(101)-oriented alpha-cristobalite SiO2 with 4.9 Q3 Si-OH surface sites per nm², band of the rock of CH2 bonded to C and N (mixed with the torsion of OH bonded to Si; C-C stretch of CH2 bonded to two C; the 2nd highest in wavenumber of 4 such; one mode per cell) at the reacting site after the step O-H* + SiMe3(NC4H8) → O-SiMe2(NC4H8)* + CH4, 1.6 nm² supercell | DFT-PBEsol (remark: such values missed their lab check in r2SCAN+rVV10; the product may have lower forms) | harmonic wavenumber: 1045 cm-1
adsorbate-free Mo(110), surface Mo atom (bonded to 10 Mo, and to C of the adsorbate; level with the adsorbate-free surface's top heavy atom; one of 2 alike) beside intact adsorbed CpH, surface coverage 0.89 nm⁻² | PBEsol ΔSCF on r2SCAN+rVV10 geometries (remark: its lab check passed, but had no case like this) | core-level Mo 3d5/2 binding energy (from the Fermi level, calibrated to one measured line): 227.66 eV | core-level Mo 3d5/2 binding-energy shift (relative to the substrate's own line): -0.23 eV
monoclinic HfO2 (space group P21/c), Sr on Hf's site next to a vacancy of O, charge -1, spin 1/2, on the O site with 3 Hf at a mean 2.08 Å, about C1 symmetry, nucleus: Hf with 6 O at 1.98 to 2.24 Å, 3.56 Å from the atom with the most spin | DFT-HSE06 (remark: hardly checked against measurements for such a metal; the orbital term is left out, and may be large; the isotropic part lacks core polarization) | isotropic ¹⁷⁷Hf hyperfine coupling a: 130 MHz | axial ¹⁷⁷Hf hyperfine coupling b (A∥ = a + 2b): 11.8 MHz
tetragonal Al3Ru2 (space group I4/mmm, tetragonal), Cu_Ru | DFT-r2SCAN | Bader charge of Cu: -1.00 e | magnetic moment of Cu: 0 μB | relaxation volume: 0.2 Å³ | shortest Cu-Al distance: 2.58 Å | shortest Cu-Ru distance: 2.86 Å
zinc-blende BN, V_B–H_i complex, charge -1, C1 but nearly C3v symmetry, local vibrational mode: the 2nd highest of 2, a bend or wag of H across its bond to N | PBEsol at r2SCAN's lattice (remark: may lie within the host's longitudinal optical band) | harmonic wavenumber: 1266 cm-1
adsorbate-free β-Ga2O3(010), Cl atom (in Cl2HSi; bonded to Si) of reacted SiHCl3 (split into Cl2HSi (on Ga and O) and Cl (on Ga)), surface coverage 0.73 nm⁻² | r2SCAN ΔSCF on r2SCAN+rVV10 geometries (remark: not checked against measurements; the surface is metastable, as it has a lower form; other products may be lower) | core-level Cl 2p3/2 binding-energy shift (relative to Cl bonded to Si in gaseous SiHCl3): -0.19 eV | initial-state part of the Cl 2p3/2 shift (relative to Cl bonded to Si in gaseous SiHCl3): 0.97 eV | final-state (screening) part of the Cl 2p3/2 shift (relative to Cl bonded to Si in gaseous SiHCl3): -1.16 eV
InP (space group F-43m), ordered alloy with Bi on 1 of 8 P sites, neutral In8P7Bi cell of symmetry F-43m, in tension along [111], other stresses relaxed | HSE06 on r2SCAN geometries (remark: not checked against measurements; a rough estimate, from a coarse k-mesh; earlier instabilities weren't tested) | ideal tensile strength (estimated at r2SCAN's peak strain): 10.7 GPa
bare Co(0001) substrate, ordered monolayer of the alcohol C12H26O (R-OH → RO* + ½ H2, R = dodecyl), 5.44 molecules/nm², 2 per cell | rev-vdW-DF2 (remark: this kind of calculation missed its lab check; such changes were mostly too negative) | change in work function on coating: -2.11 eV
otherwise Cl-covered Ge(001)-2×1, reaction CH3* + H* → CH4(g) (recombinative desorption) at the two atoms of one dimer (Ge-CH3 and Sn-H), 2.56 nm² cell | r2SCAN+rVV10 (remark: not checked against measurements; the surface rearranged as it relaxed) | reaction energy (to the separated products): 0.72 eV | reaction energy (to the adsorbed products, before desorption): 0.46 eV | desorption energy of the gaseous product: 0.26 eV
reactant complex of the gas-phase abstraction W((CH3)3CN)2(N(CH3)2)2 + CH3 → W((CH3)3CN)2(CH3NCH2)(N(CH3)2) + CH4, doublet spin state | PBE0-D3(BJ)//ωB97X-D3(BJ) (remark: not checked against measurements) | enthalpy at 298 K relative to the separated reactants: -10.0 kJ/mol
Si at the Σ19(331)[1-10] STGB in fcc Cu, Γ = 1/1.11 atoms/nm² | DFT-r2SCAN (remark: only its sign was checked against measurements) | Rice-Wang change in the work of separation per solute atom (negative if embrittling) (solute at its most stable site on either fracture surface): -0.24 eV | change in the work of separation per area (solute at its most stable site on either fracture surface): -0.03 J/m²
the reaction Ru(Me-amd)2(CO)2* → Ru(CH3NC(CH3)NCH2)(Me-amd)(CO)2* + H* on Ru(10-15) precovered with 5.9 CO per nm², 1.69 nm² cell, Me-amd: N,N'-dimethylacetamidinate | harmonic transition-state theory on r2SCAN+rVV10//rev-vdW-DF2 (remark: the same calculation in rev-vdW-DF2 missed its lab check on clean surfaces' barriers; any barrier to entering the layer is left out; may be too fast, as any rise to the separated fragments isn't counted) | log10 of the reaction probability per collision from the gas (300 °C, if the layer doesn't block it): 0.0